First-principles data

We ran HSE06@PBE on the (11-20) surface of Zn2SeTe (space group P3m1) (4.2 Å film) and found that its calculated band gap is 3.51 eV. As measured, bulk ZnSe0.5Te0.5 (alloy, F-43m) has a band gap of 2.12 eV.

When the (100) facet of Fe$_{2}$Ni (space group C2/m) (18.4 Å film) is calculated with GGA-PBEsol, the magnetic moment per atom is 1.86 Bohr magnetons per atom.

We ran AM05 on a neutral Ga vacancy in In2GaAlO6 (space group R3) (40-atom cell) and found that its total magnetic moment per cell is 3 μB and its maximum local spin moment is 0.413 μB.

We ran vdW-DF-C09 on the (0001) facet of InGaO$_{3}$ (space group R$\bar{3}$) (4.7 Å film) and found that its electron affinity (EA) is 4.03 eV.

When Cl$_{\mathrm{F}}$ in Ca$_{3}$PbF$_{8}$ (space group Pm$\bar{3}$m) (1 in 16) is calculated with rev-vdW-DF2, the calculated maximum gap around the Fermi energy is 4.847 eV and the calculated highest occupied to lowest unoccupied eigenvalue gap is 4.847 eV.

When TiCo$_{3}$N (space group Pm$\bar{3}$m) is calculated with GGA-PBEsol, the calculated band gap is 0.00 eV.

When the (110) surface of HfZrC2 (space group P4/mmm) (9.4 Å film) is calculated with r²SCAN, the E$_{surf}$ is 1.82 J m-2.

When the (010) facet of CoAg$_{2}$Cu (space group C2/m) (5.4 Å film) is calculated with GGA-PBEsol, the E$_{surf}$ is 1.37 J m-2.